compound; symmetry; system; method; remark; result
M'-YbTaO4; -; -; DFT (r2SCAN); -; m_e* 39.00 m0
tetragonal Pd3Pt2; I4/mmm; -; DFT (r2SCAN); -; "elastic constant C11 330 GPa; elastic constant C12 138 GPa; elastic constant C13 184 GPa; elastic constant C33 263 GPa; elastic constant C44 84.2 GPa; elastic constant C66 38.0 GPa"
monoclinic YFeGa; C2/m; -; DFT (r2SCAN); -; "electron occupation of the 4d subshell per yttrium atom 2.1; centroid of the occupied Y 4d PDOS (E_F = 0) -2.14 eV; electron occupation of the 3d subshell per iron atom 6.8; centroid of the occupied Fe 3d PDOS (E_F = 0) -2.34 eV; electron occupation of the 4s subshell per gallium atom 1.2; centroid of the occupied Ga 4s PDOS (E_F = 0) -6.70 eV"
rhombohedral Hf2Cu2Be15; R-3m; -; DFT (r2SCAN); -; "electric field gradient (EFG) V_zz at hafnium nuclei -7.97 ×10²¹ V/m²; hafnium electric field gradient (EFG) asymmetry parameter 0.00; size of the Hf NMR quadrupolar coupling C_Q 650 MHz; maximum hafnium nuclear quadrupole resonance (NQR) frequency 139 MHz; electric field gradient (EFG) V_zz at copper nuclei -2.94 ×10²¹ V/m²; copper electric field gradient (EFG) asymmetry parameter 0.00"
triclinic Pd2Au3Zn; P-1; -; DFT (r2SCAN); -; "average QTAIM charge of Pd -0.08 e; average QTAIM charge of Au -0.16 e; average QTAIM charge of Zn 0.64 e"
orthorhombic CoRu4Ir; Amm2; -; DFT (r2SCAN); -; bulk elastic modulus 315 GPa
CaNi2Zn10; Fmmm; -; DFT (r2SCAN); -; "L* (CIELAB colour) 85; a* value 0.00; b* (CIELAB color) 0.00; chroma in the CIE L*a*b* colour space 0.00"
monoclinic Na4BaO3; Cc; -; DFT (r2SCAN); -; "hole effective mass at 14° from the normal to the bc plane 3.7 m0; hole mass along the b-axis 5.9 m0; m_h at 14° to [001] 12 m0"
C20H22B2N2O14; P-1; -; r2SCAN+rVV10; -; "elastic constant C24 2.1 GPa; elastic constant C25 1.4 GPa; elastic constant C26 -6.8 GPa; elastic constant C34 5.1 GPa; elastic constant C35 34.4 GPa; elastic constant C36 -0.5 GPa"
monoclinic Y2Pt2Ga3; C2/m; -; DFT (r2SCAN); -; volume per atom 19 A^3/atom
rhombohedral BaPdCu2; R3m; -; DFT (r2SCAN); -; "PDOS(E_F) of barium 5d orbitals per eV per atom of Ba 0.59; PDOS(E_F) of palladium 4d orbitals per eV per atom of Pd 0.20; PDOS(E_F) of copper 3d orbitals per eV per atom of Cu 0.12"
cubic CrMnRhSi; F-43m; -; DFT (r2SCAN); -; volume per atom 13 A^3/atom
orthorhombic CuCoGaO4; Imma; -; hybrid DFT (HSE06); -; "largest sphere-integrated Co moment magnitude 2.50 Bohr magnetons; largest sphere-integrated Cu moment magnitude 1.06 Bohr magnetons; largest sphere-integrated O moment magnitude 0.23 Bohr magnetons"
tetragonal K4VS4; P42/nmc; -; r2SCAN+rVV10; -; m_e* 6.60 m0
monoclinic Ba2Pd6InSn; C2/m; Sn-119 Mossbauer data; DFT (r2SCAN); -; "Sn Mössbauer isomer shift with respect to CaSnO3 or SnO2 1.73 mm/s; Sn Mössbauer ΔE_Q 1.64 mm/s; electric field gradient (EFG) V_zz at tin nuclei -19.7 ×10²¹ V/m²; tin electric field gradient (EFG) asymmetry parameter 0.06"
BaEr4Si5O17; P21/m; -; DFT (r2SCAN); -; m_e* 0.48 m0
triclinic C20H24BrNO3; P1; -; r2SCAN+SOC; -; "spin splitting ΔE_VB 0.00 meV; spin-splitting energy ΔE (CB) 0.00 meV"
triclinic CeHf7O16; P-1; -; DFT (r2SCAN); -; "electron occupation of the 2p subshell per oxygen atom 4.9; barycentre of the filled part of the O 2p band referenced to the valence band edge E_v -2.29 eV"
monoclinic La2AuAs2O; C2/m; -; DFT (r2SCAN); elastically unstable; density 7.90 g/cm3
monoclinic BaIr(PO4)2; C2/m; -; hybrid DFT (HSE06); -; calculated band gap 1.6 eV
tetragonal AgCu2InF8; I-4; -; r2SCAN+U; -; "mean Ag Bader volume 17.2 Å3; mean Cu Bader volume 11.0 Å3; mean In Bader volume 10.4 Å3; mean F Bader volume 12.7 Å3"
Ca2RuAuN; P4/mmm; -; DFT (r2SCAN); -; ΔE_f -0.7 eV atom⁻¹
cubic V6FeAl; Pm-3; -; DFT (r2SCAN); -; "mean local plus induced spin moment per V atom 0.35 Bohr magnetons; mean local plus induced spin moment per Fe atom 1.46 Bohr magnetons"
Hf5In; Cmmm; -; DFT (r2SCAN); -; "nearest-neighbour Hf–Hf distance 3.11 Å; closest Hf–In contact distance 3.12 Å"
orthorhombic Mn2CoB2; Cmmm; -; DFT (r2SCAN); -; "J_s 1.76 T; spin polarisation P(E_F) 53 %"
monoclinic RbHgCl3; C2/m; -; r2SCAN+rVV10; -; ΔE_f -1.4 eV atom⁻¹
Sr3Bi4; Cmcm; -; r2SCAN+rVV10; -; "interband contribution to ε_2 at 0.5 eV 31; interband contribution to ε_2 at 0.75 eV 10; interband contribution to ε_2 at 1 eV 14; interband contribution to ε_2 at 1.25 eV 18; interband contribution to ε_2 at 1.5 eV 23; interband contribution to ε_2 at 2 eV 21"
tetragonal PbSe2; I4/mcm; -; r2SCAN+rVV10; -; "absorption cross section per particle volume (C_abs/V) for a small sphere immersed in water, 400 to 700 nm 6.1 μm²/μm³; absorption cross section per particle volume (C_abs/V) for a small sphere immersed in water, 700 to 1350 nm 2.3 μm²/μm³"
monoclinic Ta2CoRhSn2; Pm; Sn-119 Mossbauer data; DFT (r2SCAN); -; average isomer shift relative to CaSnO3 or SnO2 1.38 mm/s
trigonal SnSb2Te3; P-3m1; -; r2SCAN+rVV10; -; "interband contribution to ε_2 at 0.5 eV 45; interband contribution to ε_2 at 0.75 eV 11; interband contribution to ε_2 at 1 eV 10; interband contribution to ε_2 at 1.25 eV 15; interband contribution to ε_2 at 1.5 eV 30; interband contribution to ε_2 at 2 eV 41"
tetragonal Fe5Co; P4/mmm; -; DFT (r2SCAN); -; "PDOS(E_F) of iron 3d orbitals per eV per atom of Fe 0.52; PDOS(E_F) of cobalt 3d orbitals per eV per atom of Co 0.17"
triclinic C20H20Br2CuN4O4; P-1; -; r2SCAN+rVV10 shifted to the HSE06 gap; -; "direct absorption edge (α = 1 μm⁻¹) 3.17 eV; calculated absorption onset energy minus bandgap 0.01 eV; direct absorption edge (α = 10 μm⁻¹) 4.58 eV; α_direct at λ = 589 nm 0.00 per μm; ideal PCE at 0.5 μm absorber thickness (direct transitions only) 0.5 %"